Computed values

cubic GaSb in F-43m, interstitial F at the core of the 30° Shockley partial dislocation with Sb core atoms, Burgers vector 1/6⟨112⟩, line along ⟨110⟩, glide plane (111), core structure: glide set, with its core atoms paired along the line, one defect per 17.3 Å of line
functional: r²SCAN
distance from F to its nearest atom (at the core, charge -1): 1.87 Å
Löwdin charge of F (at the core, charge -1): -0.54 e
distance of its best site from the core's centre (charge -1): 0.3 Å
excess Voronoi volume of its best site in the clean core (charge -1): 5.7 %